Calculated properties

1. NaInW2O8 in P2: r2SCAN energy difference ΔE with respect to the P2/c arrangement having 0% dissimilar-atom pairs 5.688 meV/atom